Computed values

We ran r2SCAN+rVV10 on the reaction MoF5* + H2 → MoHF4* + HF on amorphous Si3N4 substrate (NH2 density 4.3/nm², NH density 4.3/nm²) after HF-eliminating chemisorption of the MoF6 precursor on N-H* to give N-MoF5* (in-plane cell area 1.16 nm²) (remark: not checked against measurements; its edge-sharing tetrahedra may be unusually reactive; one patch of a glass that a learned potential made; the precursor's own reaction is doubtful; the saddle may be that of another motion; the slab has a lower form) and found that its reaction barrier from the adsorbed state is 0.89 eV and its E_TS relative to the separated reactants is 0.81 eV.

When atomic F adlayer on Co/Si-terminated CoSi2(110) (slab cell with a surface area of 1.21 nm²) is calculated with optB88-vdW//rev-vdW-DF2 (remark: not checked against measurements), the average formation energy per adsorbate at a coverage of 0.8 nm⁻², relative to gas-phase F2 is -3.96 eV and the average formation energy per adsorbate at a coverage of 2.5 nm⁻², relative to gas-phase F2 is -3.98 eV.

We ran DFT-HSE06 on O interstitial defect in amorphous InGaZnO4 (site hosting a peroxide anion at net defect charge 0, cation–O distances 1.94 Å (Ga) and 2.21 Å (In) for one atom, 2.10 Å (In) and 2.17 Å (Zn) for the other) (remark: a learned potential made the glass; not checked against measurements, and a related check on crystals missed; the RPA puts such levels lower in energy; one site in one model) and found that its (2-/0) level's depth below the conduction band minimum is 1.25 eV.

We ran transition-state theory on optB88-vdW//r2SCAN+rVV10 on the reaction [C4H10O3P]H* + Hf(NEtMe)4 → [C4H10O3P]Hf(NEtMe)3* + HNEtMe (Hf(NEtMe)4 = tetrakis(ethylmethylamido)hafnium) at a full inhibitor layer of butylphosphonic acid (bound by BuPO3H2 + OH* → PC4H10O3* + H2O; 3.3 per nm²) on OH-terminated amorphous HfO2 (6.7 OH nm⁻²) (1.19 nm² surface unit cell, gas-phase pressure of 10 Pa) (remark: not checked against measurements; one patch of a glass that a learned potential made; with estimated vibrations) and found that its k_B T² d ln k_des/dT for the gaseous product at 250 °C is 0.66 eV and its log10 k_des (k_des in s⁻¹) for the gaseous product at 250 °C is 10.2.

We ran HSE06-D3(BJ) on r2SCAN+rVV10 geometries on one H2O molecule on free-standing pristine hexagonal bilayer SiO2 (in its physisorption well) and found that its calculated electronic bandgap at the Gamma point (periodic sheet, 84 atoms) is 6.37 eV.

When the band of the symmetric Ru-F stretch of F bonded to three Ru (one mode per cell) at the reacting site after the step MoF6 → MoF5* + F* on pristine Ru(0001) (1.0 nm² per periodic cell) is calculated with rev-vdW-DF2 (remark: not checked against measurements; the product may have lower forms), the I_IR per cell (E ⊥ surface) is 0.8 km/mol.

When the point defect Au_Si in 4H-carborundum (Si(h) site, total magnetization 3 μ_B (q = 0) and 2 μ_B (q = -1)) is calculated with HISS (remark: this method missed its lab check), the (-/0) level relative to the valence band maximum is 1.84 eV and the (-/0) level's depth below the conduction band minimum is 1.84 eV.

When Ce on Y's site in cubic Y2O3 [Ia-3] (on the 8a site with 6 O neighbours at a mean 2.28 Å) is calculated with DD-RSH-CAM (remark: less sure for a partly filled d or f shell; the carriers may be the host's own; a charge may not be stable; the host's gap may be too wide; not checked against measurements), the (-/0) level relative to the valence band maximum is 6.40 eV and the (-/0) level's depth below the conduction band minimum is 0.68 eV.

When the reaction Ge-H* + SnCl4 → Ge-Cl* + SnHCl3 on Ge(100)-(2×1), with one H on each dimer atom (1.28 nm² cell) is calculated with r2SCAN+rVV10, the Ge–Cl separation at the saddle point for the bond that forms is 2.74 angstrom, the Sn–H separation at the saddle point for the bond that forms is 1.82 angstrom, the d_TS(Ge–H) of the bond cleaved in the reaction is 1.87 angstrom, the d_TS(Sn–Cl) of the bond cleaved in the reaction is 2.59 angstrom, the lower limit on the imaginary-mode wavenumber at the TS is 106 cm-1 and the zero-point energy correction to the transition-state energy relative to the separated reactants is -0.02 eV.

We ran HSE06 ΔSCF on r2SCAN+rVV10 geometries on an O atom (bonded to O of the surface; accepting 2 H bonds from O) of adsorbed atomic O on α-Al2O3 (0001) (hydroxylated, bridging OH: 15.3 nm⁻²) (at a coverage of 0.73/nm²) (remark: less sure, as electrons probably drifted into a level that the hole pulls down) and found that its BE(O 1s) relative to E_vac of the surface prior to adsorption (single-line experimental calibration) is 535.29 eV and its O 1s CLS relative to the substrate component is 1.14 eV.

When the breakup of a C6 chain into 2 CCC units (all species adsorbed) on the (111) face of iridium (chain-C6: a chain of bare carbon atoms) is calculated with RPBE//rev-vdW-DF2 (remark: not checked against measurements), the surface reaction energy ΔE, each adsorbate in its own cell is 0.97 eV.

When an O atom (bonded to 2 Ga and 1 Zn at 1.79 to 2.05 Å) in amorphous oxide with a metal composition of In:Ga:Zn = 1:3:2 (non-defective cell, melt-quench realization 1) is calculated with r2SCAN with semicore states (remark: such values missed their lab check; a learned potential made the glass; the sign means little, as η is near 1), the C_Q (e²qQ/h) of ¹⁷O is -5.34 MHz.

We ran r2SCAN+rVV10 on an inhibitor layer of (diethylamino)trimethylsilane (bound by SiMe3(NEt2) → C4H10N* + SiC3H9*) on bare Mo(110) (1.54 nm² cell, 0.7 molecules per nm²) and found that its electronic work function (eWF) is 3.74 eV.

When Cl atom elimination from Te(SiH3)Cl upon gas-phase electron capture to leave the Te(SiH3)⁻ anion is calculated with CCSD(T)//ωB97X-D3(BJ) (remark: not checked against measurements), the thermochemical threshold E_th(0 K) is 0.09 eV.

When slip by 1/6[11-2] on (111) in Si [Fd-3m] (in the glide set, under 3% compressive strain along the plane's normal, counting the work against that constant stress) is calculated with PBEsol on r2SCAN geometries (remark: not checked against measurements), the unstable stacking fault energy γ_usf with relaxation only normal to the slip plane is 1904 mJ/m² and the generalised stacking fault energy at complete slip, with relaxation restricted to the normal direction is 62.4 mJ/m².

When a freestanding 1.23-nm-thick (100)-oriented thin film of Ag (elemental silver) [Fm-3m] (6 monolayers) is calculated with RPBE on rescaled r2SCAN geometries (remark: not checked against measurements), the excess energy with respect to bulk at 0 K is 0.112 eV/atom and the excess energy per unit nominal surface area at 0 K is 0.61 J/m2.

When the gas-phase dissociative ionization e⁻ + SeH(OtBu) → Se(OtBu) + H⁺ + 2 e⁻ is calculated with B2GP-PLYP-D3(BJ)//ωB97X-D3(BJ) (remark: not checked against measurements), the thermochemical threshold E_th(0 K) is 16.40 eV.